Crystal & Symmetry & Case & Method & Remark & Result \\
\hline
Si(100)-(2×1), with one OH and one H on each dimer, and every OH on the same side of the row & - & C atom (in C4H12NSi; bonded to 2 H, N and C; one of 2 alike) of the adsorbed product of the step O-H* + SiH2(NEt2)2 → O-SiH2(NEt2)* + HNEt2, coverage 0.85 per nm² & PBEsol ΔSCF on r2SCAN+rVV10 geometries & not checked against measurements; the surface is metastable, as it has a lower form; the product may have lower forms & C 1s CLS relative to the free SiH2(NEt2)2 molecule, C bound to 2 H, N and C -0.61 eV \\
amorphous indium-zinc oxide (2:1 In:Zn) & - & defect-free, quenched sample 7 & LAK ΔSCF on r2SCAN geometries & such values missed their lab check; a learned potential made the glass & change in the mean O 1s − In 3d binding energy difference relative to crystalline In$_{2}$O$_{3}$ -0.12 eV; change in the mean O 1s − Zn 2p binding energy difference relative to crystalline ZnO -0.49 eV \\
H-terminated GaN(0001) & - & reaction AlCH3(g) + H* → AlH(CH3)* (insertion in a surface bond) at a surface Ga atom, H on three top atoms in four, 1.05 nm² cell & transition-state theory on r2SCAN+rVV10 & not checked against measurements; a higher saddle may lie on the way; a lower path may exist & log10 of the reaction rate per free site in s⁻¹ from the gas at 1 Torr and 1100 °C 3.0; log10 of the surface reaction rate constant in s⁻¹, starting from the adsorbed state, at 700 °C -0.3; log10 of the surface reaction rate constant in s⁻¹, starting from the adsorbed state, at 900 °C 2.0; log10 of the surface reaction rate constant in s⁻¹, starting from the adsorbed state, at 1100 °C 3.6 \\
diamond-cubic Ge & Fd-3m & Ta on Ge's site & HSE & - & nearest-neighbour Ta–Ge distance, charge state 0 2.51 Å; Ta off-site displacement, q = 0 0.16 Å \\
acid hydrolysis of the Si–Si bond in the silicon cluster model Si(SiH$_{3}$)$_{2}$F-SiH$_{3}$ by H$_{3}$O⁺ in aqueous solution & - & 3 further explicit waters, etchant at 1 mol/L, associative path & ωB97M-V/C-PCM//B3LYP-D4 & this method missed its lab check; a structure keeps a stray imaginary mode; probably too high, as the hydronium must stay beside the bond & Gibbs free energy change for forming the intermediate adduct from the separated reactants at 25 °C 107.9 kJ mol⁻¹ \\
isolated neutral Os–Hg diatomic system & - & lowest electronic state found, relative to the separate atoms & scalar-relativistic r2SCAN & not checked against measurements; lacks spin-orbit coupling, which matters here & interatomic potential at 1.2 Å 138.0 eV; interatomic potential at 1.3 Å 90.01 eV; interatomic potential at 1.4 Å 59.19 eV; interatomic potential at 1.5 Å 39.17 eV; interatomic potential at 1.6 Å 26.09 eV; interatomic potential at 1.8 Å 11.05 eV \\
Ni(111) (one adatom) & - & reaction Ni(tfac)* + Htfac(g) → Ni(tfac)2* + 0.5 H2(g) (tfac = trifluoroacetylacetonate) at the added Ni atom (originally bonded to 3 Ni), 1.30 nm² cell & RPBE//r2SCAN+rVV10 & not checked against measurements; crowded by its periodic images & ligand uptake energy (negative = exothermic) 1.04 eV \\
SiH$_{4}$ on Mo(321) in the presence of preadsorbed acac (1.8 ligands/nm²) & - & 1.67 nm² cell, acac: acetylacetonate & r2SCAN+rVV10//rev-vdW-DF2 & the same calculation in rev-vdW-DF2 missed its lab check on clean surfaces; an adsorbed state may be short-lived; it may split as it lands; the layer has a lower arrangement that the search missed & adsorption energy ΔE$_{ads}$ (exothermic negative) -1.99 eV \\
W monomer on Ta(110) with a quarter of the first-layer atoms replaced by Zn & - & - & transition-state theory on PBEsol with r2SCAN+rVV10's prefactor & not checked against measurements; the added element's arrangement is assumed & jump rate per path along the easiest diffusion direction at 25 °C 4.7e-11 s⁻¹; jump rate per path along the easiest diffusion direction at 100 °C 1.9e-06 s⁻¹; jump rate per path along the easiest diffusion direction at 250 °C 0.32 s⁻¹; jump rate per path along the easiest diffusion direction at 400 °C 260 s⁻¹ \\
in-plane F_S + V_S pair in a suspended 2H-WS$_{2}$ monolayer & - & - & rev-vdW-DF2 & - & thermodynamically stable charge state with the Fermi level at mid-gap 0.00 e \\
freestanding Hf$_{0.5}$Zr$_{0.5}$O$_{2}$ membrane with (101) faces and 6 cation layers, derived from the tetragonal P42/nmc polymorph & - & indexed on a 3.6 × 3.6 × 5.2 Å cell, Hf and Zr in alternate planes, bare, doped with 1 N for O and 1 F for O per 45 Å² cell, dopants in the middle layers & LDA on r2SCAN+rVV10 geometries & not checked against measurements; the doped film is only metastable & ΔE$_{sol}$ for host + HF + NH$_{3}$ → N-doped host + H$_{2}$O 1.830 eV per N; absolute change on doping in the vacuum-level difference between the two faces 0.13 eV \\
a bilayer of GaSe-type In2SeTe (Se-In-In-Te from the bottom) with its upper layer shifted 5/6 of the cell's long diagonal from AbbA AbbA stacking & - & sites lettered from the bottom, anions in capitals, AbbA BccB is at 1/3 & r2SCAN+rVV10 & not checked against measurements & relative stacking energy (AbbA BccB set to zero) 61.08 meV per unit cell; interlayer spacing d (between the facing atomic planes) 3.713 Å; electrostatic potential jump from the vacuum below to the vacuum above 556.4 mV \\
the reaction CH2CHCH(CH2)O* → CH2CHCHCH2* + O* on Rh(100) & - & - & optB88-vdW//rev-vdW-DF2 & the same calculation in rev-vdW-DF2 missed its lab check & forward barrier E$_{a}$,fwd, referenced to the adsorbed reactant 0.62 eV \\
NbN & P-6m2 & Cd migration by the vacancy mechanism, on Nb's site, paired with a vacancy of Nb & r²SCAN & this method missed its lab check & activation energy of diffusion at a fixed vacancy concentration 2.49 eV \\
formation of the [Fe(C$_{10}$H$_{12}$N$_{2}$O$_{8}$)(H$_{2}$O)]⁻ anion by H⁺ release from aqueous [Fe(C$_{10}$H$_{13}$N$_{2}$O$_{8}$)(H$_{2}$O)] & - & ligand, in any protonation state: ethylenediaminetetraacetate & PBE0-D3(BJ)/SMD//B3LYP-D4 with no outer waters and a literature proton hydration energy & the same calculation in ωB97M-V/SMD missed its lab check; the method's mean absolute error on like measurements is 4.1 log units & acid dissociation exponent at 25 °C -0.6 \\
Cl-covered monoclinic HfO$_{2}$(-111), 9.2 Cl atoms/nm² & - & reaction Hf(tfac)2* + Cl* + Htfac(g) → Hf(tfac)3* + HCl(g) (tfac = trifluoroacetylacetonate) at a top Hf atom (originally bonded to 4 O and 3 Cl), 1.31 nm² cell & r2SCAN+rVV10 & not checked against measurements; crowded by its periodic images; includes the strain of a crowded layer; may include a rearrangement of the surface & ligand uptake energy (negative = exothermic) -0.17 eV \\